Simulation summary

Calculations on the B-P pair (interstitial B and P on Cu's site) in Cu [Fm-3m] (108-site supercell) with DFT-r2SCAN (remark: not checked against measurements; the lone B has another site of nearly the same energy) yield a binding energy Eb in the most energetically favorable arrangement identified (positive values indicate attraction) of 0.435 eV.